We ran HSE06 hybrid DFT on a Br dopant on an O site (BrO) in baddeleyite-type HfO2 (3-fold Hf-coordinated O site, mean distance 2.08 Å, total magnetic moment 0 μB for q = +1 and 1 μB for q = 0) (remark: the host also self-traps holes; such energies were too low in their lab check) and found that its vertical emission energy if radiative (hole capture at charge 0) is 4.30 eV.